Computed values

formula & symmetry & system & theory & remark & result \\
\hline
Σ13 (320)[001] symmetric tilt grain boundary in CsCl-type RuAl & - & - & r2SCAN + Landauer transport & this method missed its lab check on pure metals' clean boundaries; may depend on the cell's size & spin-up channel area-specific resistance 2.18 fΩ m²; AR_↓ 2.05 fΩ m² \\
amorphous Ga-Zn oxide (Ga:Zn = 5:1) & - & Ga atom (neighbours O at 1.78, 1.84, 1.90 and 1.91 Å; nearest metal Ga at 2.92 Å; 4.43 Å from the defect) at an O vacancy (charge +1; the missing O was bonded to 3 Ga; nearest metals Ga at 1.5 Å, Ga at 1.9 Å, Ga at 2.2 Å, Ga at 3.2 Å and Ga at 3.6 Å) & HSE06 on r2SCAN geometries & not checked against measurements; a learned potential made the glass; this method's Ga and In couplings were 30 to 70% too small in two measured radicals; the isotropic part lacks core polarization; this form is never the stable one in HSE06 & ⁶⁹Ga isotropic hyperfine coupling constant 19.4 MHz; smallest-magnitude principal value of the ⁶⁹Ga hyperfine tensor 17.4 MHz; intermediate-magnitude principal value of the ⁶⁹Ga hyperfine tensor 18.0 MHz; largest-magnitude principal value of the ⁶⁹Ga hyperfine tensor 22.7 MHz \\
alpha-quartz GeO2 & P3121 & vacancy of O, charge +2 & r²SCAN & such values missed their lab check & initial-state O 1s core-level shift ΔEB with respect to the perfect crystal for the atom at 4.4 Å from the defect centre 2.40 eV; initial-state O 1s core-level shift ΔEB with respect to the perfect crystal for the atom at 4.7 Å from the defect centre 2.79 eV; initial-state Ge 2p core-level shift ΔEB with respect to the perfect crystal for the atom at 4.8 Å from the defect centre 1.03 eV; initial-state O 1s core-level shift ΔEB with respect to the perfect crystal for the atom at 5.2 Å from the defect centre 1.23 eV; initial-state Ge 2p core-level shift ΔEB with respect to the perfect crystal for the atom at 5.8 Å from the defect centre 1.45 eV; initial-state Ge 2p core-level shift ΔEB with respect to the perfect crystal for the atom at 6.0 Å from the defect centre 1.47 eV \\
In-Ga-Zn oxide (amorphous, 1:3:6 metal atomic ratio) & - & O atom (bonded to 1 In, 1 Ga and 1 Zn; 2.92 Å from the defect) at an O vacancy (charge 0; the missing O was bonded to 2 Ga and 2 Zn; nearest metals Ga at 1.4 Å, Ga at 1.6 Å, Zn at 2.1 Å, Zn at 2.5 Å and Zn at 3.3 Å) & LAK on r2SCAN geometries & such values missed their lab check; a learned potential made the glass & oxygen-17 quadrupolar coupling C_Q -4.59 MHz \\
bare Rh(111) surface & - & C atom (bonded to H and 2 C, and to Rh of the surface; one of 2 alike) of intact adsorbed thiophene, surface coverage 1.01 nm⁻² & RPBE ΔSCF on r2SCAN+rVV10 geometries & its lab check passed, but had no case like this; at best metastable, as a reacted form is lower & C 1s XPS peak position on a Fermi-referenced binding-energy scale calibrated with one measured line 284.51 eV \\
H-covered GaN(0001), strained by −3.0% in its plane & - & reaction H* + H* → H2(g) (recombinative desorption) at two neighbouring top atoms (Ga-H and Ga-H), H on 3 of every 4 surface atoms, 0.99 nm² slab cell & transition-state theory on r2SCAN+rVV10 & this method missed its lab check on barriers & common logarithm of the reaction rate constant over the barrier (s⁻¹) at T = 700 °C 1.0; common logarithm of the reaction rate constant over the barrier (s⁻¹) at T = 900 °C 3.3; common logarithm of the reaction rate constant over the barrier (s⁻¹) at T = 1100 °C 5.0 \\
SiMe4 adsorbed on bare NiAl(110) & - & associative (non-dissociative) adsorption at 1.08 nm⁻² & vdW-DF2 & the same calculation in r2SCAN+rVV10 missed its lab check & energy of adsorption, negative when adsorption is favorable -0.33 eV \\
amorphous InGaZnO4 & - & Ga atom (neighbours O at 1.89, 1.93, 1.99, 2.03, 2.05 and 2.11 Å; nearest metal Ga at 2.86 Å; 4.51 Å from the defect) at an O vacancy (charge +1; the missing O was bonded to 2 Ga and 1 Zn; nearest metals Ga at 1.7 Å, Ga at 1.8 Å, Zn at 2.0 Å, In at 3.7 Å and Zn at 3.8 Å) & LAK on r2SCAN geometries & a learned potential made the glass; this form is never the stable one in HSE06 & l = 0 component of the spin population in the atom's PAW augmentation sphere 0.002 electrons; p-electron spin moment of the atom within its PAW sphere 0.001 electrons; local d spin magnetization in the PAW sphere 0.001 electrons \\
Si-O bond-breaking step in wet etching of Zr silicate by aqueous H3PO4 (cluster model Si(OH)3-OZr(OH)3) & - & 1 M etchant, 3 more waters treated explicitly, associative channel & ωB97M-V/SMD//B3LYP-D4 & this method missed its lab check; the metal has fewer neighbors than in many solids, so may react far more easily than its film; the metal may hold too few waters; forms with a further bridge, which can be much lower, were left out & contribution of the gas-phase electronic energy to Δ‡G at T = 25 °C 87.5 kJ mol⁻¹; implicit solvation term in ΔG‡ (25 °C) -20.1 kJ mol⁻¹; ΔZPVE term in ΔG‡ (25 °C) -2.7 kJ mol⁻¹; thermal enthalpy correction to ΔG‡ (excluding ZPE) at 25 °C -2.8 kJ mol⁻¹; −TΔ‡S (25 °C) 6.9 kJ mol⁻¹ \\
amorphous In-Zn-O with In:Zn = 2:1 & - & O atom (of those within 4 Å) whose 1s level changes most at an O vacancy holding one H (charge +1) & r2SCAN ΔSCF & not checked against measurements; a learned potential made the glass; some sites include a lasting rearrangement of the glass & O 1s binding energy shift scatter (1σ, 6 sites) 0.30 eV \\
gas-phase reaction Ti(iPr)(NMe2)3 → Ti(NMe2)3 + iPr & - & - & r2SCAN-D4//PBE0-D3(BJ) & - & bond dissociation enthalpy at 298 K 222.9 kJ mol⁻¹ \\
gas-phase oxygen transfer Ru(C2H5)Cp(CO) + N2O → RuO(C2H5)Cp(CO) + N2 & - & - & PW6B95-D3(BJ) on a saddle from the learned potential OrbMol-v2 & not checked against measurements; DFT didn't confirm this saddle & transition-state electronic energy relative to the separated reactants (triplet path, step 2 of 2) 110.8 kJ/mol \\